First-principles data

Formula & Symmetry & System & Method & Remark & Result \\
\hline
H-passivated Si(001)-2×1, except at the reaction site, with a single subsurface P atom just below that site & - & reaction Si2H6(g) → SiH3* + SiH3* (dissociative adsorption) at the two atoms of one dimer (bare Si and bare Si), 2.36 nm² supercell & r²SCAN+rVV10 & - & ZPE(adsorbed state before reaction) − ZPE(separated reactants) 0.03 eV; zero-point energy correction to the reaction energy from the separated reactants to the product 0.05 eV \\
a-InGaZnO4 at a low density of 4.75 g/cm³ & - & Ga atom (bonded to 4 O; 3.63 Å from the defect) at an O vacancy (charge +2; the missing O was bonded to 2 In and 1 Ga; nearest metals Ga at 1.7 Å, In at 2.5 Å, In at 2.7 Å, Zn at 3.1 Å and In at 3.4 Å) & r2SCAN meta-GGA & not checked against measurements; a learned potential made the glass; without the cell's charged background, about 0.2 eV higher per unit of positive charge; with the core hole its sign may differ & initial-state chemical shift of the Ga 1s binding energy from its mean in the defect-free film 0.64 eV; initial-state contribution to the Ga 1s binding energy shift, referenced to the same atom with no defect present 0.27 eV \\
N2 O1 Si2 & - & primary knock-on oxygen atom, sinoite-type, a > b > c, coordinated by 2 Si, 200-atom cell, T = 0 K, initial velocity along [0.34 -0.12 -1], 70° from a bond vector toward a neighbor, aimed to miss the N atom 3.4 Å ahead by 0.9 Å, one run at a recoil energy of 10.9 eV & RPBE on r²SCAN geometries & not checked against measurements & maximum potential energy along the trajectory relative to the perfect crystal 8.51 eV \\
gaseous Co(OH) & - & name: hydroxocobalt & ωB97M-V//ωB97X-D3(BJ) & - & Co 4s character of the excess-electron orbital in the relaxed anion 69 %; O 2p character of the excess-electron orbital in the relaxed anion 8 %; added-electron orbital character not attributable to occupied free-atom shells (geometry-optimized anion) 18 %; rms radius of the anion orbital holding the extra electron after geometry relaxation 2.2 Å \\
one Pt adatom on free-standing monolayer 1H-MoS2 with one Mo replaced by Re & - & - & HSE06+rVV10 on r²SCAN+rVV10 geometries & the same calculation in r2SCAN+rVV10 missed its lab check; the top is a crossing of two electronic states & energy at the top of the pass-through barrier, relative to the atom far from the sheet 0.27 eV; saddle-point energy for permeation through the sheet, relative to an adatom on the pristine sheet 3.15 eV \\
O interstitial near the amorphous Al2O3/amorphous InGaZn4O7 interface & - & 7.0 Å into the amorphous InGaZn4O7 from interface 2, bonded to 1 In + 3 Zn at charge +2, bonded to 1 Ga + 2 In + 1 Zn at charge -2 & HISS & one site in one model; the defect moves or rebonds away from this site; the same calculation in HSE06 missed its lab check & effective electron correlation energy, U_eff, of the defect in charge state +1 0.10 eV; effective electron correlation energy, U_eff, of the defect in charge state 0 1.06 eV \\
Ru(0001), with a quarter layer of O in hcp hollows (2×2) & - & O atom (in OS; bonded to S, and to Ru of the surface) of reacted SOCl2 (split into OS (on Ru) and 2 × Cl (on Ru)), coverage 0.99 per nm² & r²SCAN+rVV10 & other products may be lower & r(O-S) 1.59 Å; O–Ru bond length to the surface 2.08 Å; height h above the top non-H atom of the adsorbate-free slab 0.8 Å \\
α-quartz SiO2 & P3221 & B on Si's site next to Mg on Si's site, charge -2, spin 1/2, about C1 symmetry, nucleus: O with 1 B at 1.45 Å and 1 Si at 1.59 Å, 2.3 Å from the atom with the most spin & HSE06 hybrid DFT & - & site-projected net spin of p character (PAW sphere) 0.048 electrons \\